First-principles data

Within scalar-relativistic r²SCAN, an isolated neutral La–Hg atom pair (lowest-energy electronic state found) is found to have an energy gap between the two lowest electronic configurations found at 2 Å of 0.25 eV, an energy gap between the two lowest electronic configurations found at 2.2 Å of 0.33 eV, an energy gap between the two lowest electronic configurations found at 2.4 Å of 0.41 eV, an energy gap between the two lowest electronic configurations found at 2.6 Å of 0.30 eV, an energy gap between the two lowest electronic configurations found at 2.8 Å of 0.20 eV and an energy gap between the two lowest electronic configurations found at 3 Å of 0.12 eV.
w-Al0.83Sc0.17N with mutually compensating cation and nitrogen vacancies (2.08% and 2.08% of the respective sublattices) (fully relaxed, single Al39Sc8N47 SQS) was studied in HSE, where its static dielectric constant perpendicular to c at fixed strain equals 8.68 and its c-axis static dielectric constant, strain-clamped equals 11.26.